isolated slab with 6 metal-atom layers built from bulk ferroelectric Pca21 HfO2 in the (100) orientation, top and bottom surfaces each with 2 adsorbed NH3 per 25 Å² cell, polar direction c
functional: r2SCAN+rVV10
remark: not checked against measurements; it may have no barrier to the lower form; only metastable
longitudinal surface stress along the 5.01 Å edge of the surface cell (negative if compressive): -1.77 N/m
surface stress f⊥ (perpendicular to the 5.01 Å cell edge, positive for tension): -2.43 N/m
unsigned shear surface stress along the cell's 5.01 Å side: 0.50 N/m